[rVV10] Ta3AlC2 (#194): DOS near EF (about ±0.4 eV) = 0.190 states/eV per atom
[GGA-PBEsol] ScInGa2N4 (#156): lowest optical phonon frequency at Γ (imaginary shown as negative) = 76.21 cm-1, isotropic average of the lattice thermal conductivity tensor at 300 K = 46.01 W/(m·K), lattice thermal conductivity κ⊥ (normal to c) at 300 K = 56.85 W/(m·K), lattice thermal conductivity κL along c at 300 K = 24.31 W/(m·K), mean κ_lat of the monoisotopic crystal at T = 300 K = 47.73 W/(m·K)